Calculations on the etch step (*O)3Si(CH3) + HF(g) + H2O(g) → (*O)2SiF(CH3) + *OH + H2O(g) (HF breaking the Si-O back bond, with H2O as the proton's relay) on Si-CH3-terminated α-cristobalite SiO2(101) at 4.9 groups nm⁻² (1.63 nm² surface cell) with rev-vdW-DF2//r²SCAN+rVV10 (remark: not checked against measurements) yield a co-adsorption energy of the two reactant molecules (negative if bound) of -0.87 eV, an energy of the separated products relative to the separated reactants of 0.62 eV, a reaction energy ΔE at the most favourable site found (isolated reactants to isolated products) of -0.42 eV and a ΔE (separated reactants → adsorbed products) of 0.48 eV.
With HSE06-D3(BJ)//r²SCAN+rVV10 with a ωB97M-V cluster correction, we obtain for the etch step (*N)2(*NH)Si(OH) + HF(g) + NH3(g) → (*N)(*NH)SiF(OH) + *NH + NH3(g) (HF breaking the Si-N back bond (to *N), with NH3 as the proton's relay) on OH/NH-terminated β-Si3N4(0001) (6.0 OH/nm², 6.0 NH/nm²) (1.50 nm² surface cell) (remark: not checked against measurements; a proton is already shared or passed in the adsorbed state; the surface is metastable, as it has a lower form) a co-adsorption energy of the two reactant molecules (negative if bound) of -1.34 eV.